zeta′-SnAu5 was studied in PBE (remark: doubtful: the k-mesh, or the interpolation on it, may be too coarse), where its DOS near E_F (about ±0.4 eV) equals 0.254 states/eV per atom.